Computed values

compound	symmetry	case	theory	result	measured
GaAlO3	Cm	P substituting for O (next to 1 Al and 2 Ga), 8.33% P	GGA-PBEsol	a 12.66 Å; b-axis lattice constant 3.086 Å; unit-cell parameter c 5.703 Å; average bond length at the dopant site (3 nearest neighbors) 2.180 Å; volumetric strain based on volume per atom 8.447 %	-
monoclinic Si2GeN4	P2_1/m	-	r²SCAN	a 7.724 Å; b-axis lattice constant 2.961 Å; unit-cell parameter c 7.768 Å	-
rhombohedral potassium chromium disulfide	R-3m	-	GGA-PBE	a 3.668 Å; unit-cell parameter c 21.25 Å	a = 3.602 Å
monoclinic ordered Hf0.5Zr0.5O2	P2_1/m	-	GGA-PBE	a 5.261 Å; b-axis lattice constant 3.613 Å; unit-cell parameter c 7.222 Å; volumetric mass density 8.074 g/cm³; mean distance to the closest neighbouring atom 2.075 Å; β angle of the conventional unit cell 90.02 deg	-
orthorhombic Ga2AlN3	Immm	Zr_Ga, 1 in 10	GGA-PBEsol	a 2.985 Å; b-axis lattice constant 4.208 Å; unit-cell parameter c 9.004 Å; average bond length at the dopant site (6 nearest neighbors) 2.172 Å; volumetric strain based on volume per atom 4.160 %	-
orthorhombic HfSn2GeO8	Immm	-	r²SCAN	a 6.265 Å; b-axis lattice constant 6.628 Å; unit-cell parameter c 6.670 Å	-
trigonal ordered Hf0.5Zr0.5SSe	P3m1	-	PBE+D3(BJ)	a 3.674 Å; unit-cell parameter c 11.81 Å	-
monoclinic ordered In0.4Ga0.2Al0.4As	Cm	-	GGA-PBEsol	a 13.68 Å; b-axis lattice constant 4.126 Å; unit-cell parameter c 10.10 Å; volumetric mass density 4.874 g/cm³; mean distance to the closest neighbouring atom 2.485 Å; β angle of the conventional unit cell 119.5 deg	-
B2 TiOs	Pm-3m	Pt_Os, 1 in 16	GGA-PBEsol	a 3.063 Å; average bond length at the dopant site (8 nearest neighbors) 2.690 Å; volumetric strain based on volume per atom 0.291 %	-
monoclinic CSi11	C2	-	r²SCAN	a 11.71 Å; b-axis lattice constant 5.252 Å; unit-cell parameter c 7.436 Å; volumetric mass density 2.455 g/cm³; mean distance to the closest neighbouring atom 2.168 Å; average distance d_avg from C to the 4 nearest atoms 1.971 Å	-
trigonal CdHgZnS3	P3m1	-	GGA-PBE	a 4.082 Å; unit-cell parameter c 20.18 Å	-
wurtzite boron nitride	-	O_N, 1 in 18	r²SCAN	a 2.553 Å; unit-cell parameter c 4.218 Å; average bond length at the dopant site (4 nearest neighbors) 1.671 Å; volumetric strain based on volume per atom 0.642 %	-